First-principles data

Calculations on hexagonal SiC (4H, P6₃mc) containing 3.8×10²⁰ In atoms/cm³ in place of 0.781% of the C atoms (ordered array of neutral impurities on hexagonal (h) sites, 4 nearest-neighbor Si, pure host's r2SCAN lattice, local symmetry 3m, spin-orbit coupling neglected) with TASK on r2SCAN geometries (remark: not checked against measurements; another form is close in energy, and other methods may prefer it) yield a theoretical mean energy of the second-lowest minority-spin In p level in the gap (above the valence band edge) of 1.78 eV, a theoretical bottom of the second-lowest minority-spin In p level in the gap (above the valence band edge) of 1.59 eV, a theoretical top of the second-lowest minority-spin In p level in the gap (above the valence band edge) of 2.01 eV, a filling of the second-lowest minority-spin In p level in the gap of 51 % and a share on In of the second-lowest minority-spin In p level in the gap of 33 %.